Formula  Theory  Energy of the transition state relative to the gas-phase reactant [eV]
elementary step SiF3I* + * → SiF3* + I* on CoSi2(111) with Si termination  RPBE//rev-vdW-DF2  0.89